DFT results

With RPBE, we obtain for the (010) Sc4P3Se surface in Cmmm a DFT-RPBE adsorption energy Ead of molecularly adsorbed N2 of -0.07 eV.

With r2SCAN, we obtain for intermetallic NiAu in P4/nmm a compression modulus of 170 GPa.

Calculations on a (100)-oriented surface of potassium zinc oxide K3Zn2O4 in C2/c with the study of adsorption in HSE06 (starting from r²SCAN's structures) yield a H adsorption energy (HSE06) of -2.52 eV.

Calculations on the tantalum boride Ta54B in P4/mmm (spin polarization neglected) with r2SCAN yield a V/N of 17.9 Å^3/atom.

Calculations on the magnesium iron chromium oxide MgFeCrO4 in P4_122 with r²SCAN+U yield a V/N of 10.3 Å^3/atom.

Calculations on a (301)-oriented surface of titanium nickel germanide Ti4Ni4Ge7 in I4/mmm (spin polarization neglected) with r2SCAN yield a specific surface energy of 1.51 J m-2.

When InSI (tetragonal) is measured, the density is 4.11 g/cm³ (experimental density, not X-ray). Calculations on indium thioiodide (InSI) in Pmmn with r²SCAN+rVV10 yield a density of 4.93 g cm⁻³, an energy above the convex hull of competing phases of 11 meV/atom and an energy of cohesion of 3.08 eV/atom.

Calculations on Cu at infinite dilution in alpha-molybdenum digermanide with r2SCAN yield an E_sol(Cu) of 1.58 eV, a solution enthalpy ΔH_sol of Cu at the solid solubility limit of 1.58 eV and a V(cell with one Cu solute) − V(pristine cell) of -1.7 Å³.

Calculations on interstitial B in Hf4TiN5 in R-3m with r2SCAN (remark: with one N atom pushed out of its site) yield an E_bind (single B interstitial) of -2.91 eV and a partial atomic volume of a single added B atom of 12.9 Å³.

With r²SCAN+rVV10, we obtain for Ba4SbAsO in I4mm a formation energy per atom of -1.81 eV/atom.

With r²SCANh, we obtain for the titanium vanadium sulfide Ti15VS32 in C2/m (remark: the magnetic order is undecided) a maximum local magnetic moment of 0.96 μB and a magnetization of 0.01 T.

Calculations on intermetallic Cd7Pb2 in R-3m with r2SCAN yield a shear modulus of elasticity of 14 GPa and a Young modulus of 39 GPa.

Calculations on a (105)-oriented surface of manganese cobalt germanide Mn3Co4Ge in I4/mmm with RPBE yield a specific surface energy of 2.11 J m-2.

With HSE06, as a correction to r²SCAN+rVV10, we obtain for the (211) pyrochlore lanthanum zirconium oxide surface (remark: a learned potential puts a cut that couldn't be used 0.40 J/m² lower) a HSE06 ionization potential of the most stable surface of 6.40 eV and an electron affinity χ calculated with HSE06 of 0.81 eV.

With r²SCAN (on a learned potential's structures, which DFT didn't relax again where its forces were small, with any size correction from that potential's own relaxations), we obtain for KNaLaNbO5 in P4/nmm (ion: Cu, by: interstitial, directions: 1) a lowest energy barrier for long-range migration of interstitial Cu of 0.357 eV.

With r²SCAN (on a learned potential's structures, which DFT didn't relax again where its forces were small, with any size correction from that potential's own relaxations), we obtain for the barium tin oxide BaSn2O3 in C2/c (remark: here with no correction for the supercell's size) a lowest energy barrier for long-range migration of interstitial Cu of 0.961 eV.

With r²SCAN+U, we obtain for the strontium manganese oxide Sr7Mn4O15 in P2_1/c a density of 5.23 g cm⁻³ and an energy above the convex hull of competing phases of -6 meV/atom.

Calculations on the (10-14) surface of Li2MnBr6 in R-3 with r²SCAN+rVV10 yield a specific surface energy of 0.22 J m-2.

Calculations on Ca4Al6O13 in I-43m with the study of doping limits (r²SCAN, against HSE06's band edges) yield an n-type dopability limit below the conduction-band minimum (CBM) of -0.87 eV and a Fermi-level limit for hole doping, measured upward from the top of the valence band of 1.14 eV.

With r2SCAN, we obtain for intermetallic YMg5Pd6 in P2/m a density of 7.01 g cm⁻³, an energy above the convex hull of competing phases of 25 meV/atom, an energy of cohesion of 3.84 eV/atom and a N(EF) of 0.41 per eV per atom.

With r²SCAN+rVV10, we obtain for a (010)-oriented surface of aluminium tetraoxycarbide (Al4CO4) in Cmc2_1 an electron affinity Eea calculated with a semilocal XC functional of 3.25 eV and an E_vac − E_VBM (semilocal DFT) of 7.51 eV.

With HSE06, we obtain for the sodium barium tantalum oxide NaBa3TaO6 in R-3c a formation energy per atom of -2.80 eV/atom.

Experiment gives MoO3 (orthorhombic, Pnma) a density of 4.69 g/cm³. Experiment gives MoO3 (rhombic, Pnma) a cohesive energy of 5.5367 eV per atom (0 K). Calculations on molybdic anhydride-II in P2_1/m with r²SCAN+rVV10 yield a density of 4.84 g cm⁻³, an energy above the convex hull of competing phases of 24 meV/atom and an energy of cohesion of 5.71 eV/atom.

With a search for surface states (r²SCAN), we obtain for the tin tungsten oxide Sn3WO6 in C2/c a computed intrusion of empty surface bands into the bulk gap of 0.00 eV, a computed intrusion of filled surface bands into the bulk gap of 0.00 eV and a computed part of the energy gap Eg taken up by surface states of 0.00 eV.